crystal & symmetry & functional & bulk modulus [GPa] & lab value \\
\hline
Tb3Pd4Ge4 & Immm & PBE & 112 & - \\
RbBi$_2$CuTeSe$_3$ & Cmcm, No. 63 & r2SCAN+rVV10 & 41 & - \\
orthorhombic uranium & - & r²SCAN & 161 & bulk modulus = 105 GPa (alpha, polycrystal, 298 K, alpha rolled at 630 C, ultrasonic) \\
Cu$_2$MgBr$_4$ & P-42m, No. 111 & r2SCAN+rVV10 & 29 & - \\
CrH$_2$ (chromium dihydride) & Fm-3m, No. 225 & PBE & 148 & - \\
Sc2CoCuGa2 & P21/m & PBE & 103 & - \\
Be$_2$I$_3$Br & P2$_1$, No. 4 & r2SCAN+rVV10 & 17 & - \\
BaAgGe & P-6m2, No. 187 & r²SCAN & 46 & - \\
Sr$_3$Ni$_4$Pt$_2$Zn$_6$ & I4/mmm, No. 139 & r2SCAN+rVV10 & 88 & - \\
RbI3 & Pnma & r2SCAN+rVV10 & 12 & - \\
HgPd$_4$Te$_3$ & Imm2, No. 44 & r²SCAN & 102 & - \\
RbMn$_3$CrO$_8$ & P-3m1, No. 164 & r2SCAN+rVV10 & 59 & - \\